H2O/Ir(111) | rev-vdW-DF2 | shortest bond from adsorbate O to surface Ir: 2.28 Å | O-H bond length within the adsorbate: 0.98 Å